[TPSS] ordered Ge0.125Si0.875 (P3m1, no. 156) (remark: doubtful: it includes the strain energy of another functional's geometry): energy of formation = 0.02 eV/atom
[r2SCAN] AuSn (R-3m, no. 166): energy of formation = -0.11 eV/atom; vs observed: AuSn (hexagonal, P63/mmc): formation enthalpy = -30.5 kJ/mol (298 K)
[AM05] MoPt4RuSi6 (Pm, no. 6): energy of formation = -0.69 eV/atom
[PBE] AsBiO4 (I41/a, no. 88): energy of formation = -1.13 eV/atom; vs observed: AsBiO4 (phase not stated): formation enthalpy = -795.21 kJ/mol, or -1.3736 eV/atom (298.15 K)
[BLYP] CoMnSc (Imma, no. 74) (remark: not the ground state; doubtful: it includes the strain energy of another functional's geometry): energy of formation = -0.26 eV/atom
[r²SCAN+rVV10] O5RuW (Amm2, no. 38) (remark: doubtful: it includes the strain energy of another functional's geometry): energy of formation = -1.70 eV/atom
[PBEsol+D3(BJ)] Ga4In4SSe7 (P3m1, no. 156) (remark: doubtful: it includes the strain energy of another functional's geometry): energy of formation = -0.47 eV/atom
[PBEsol] O6Sc2SrZr (R32, no. 155): energy of formation = -3.33 eV/atom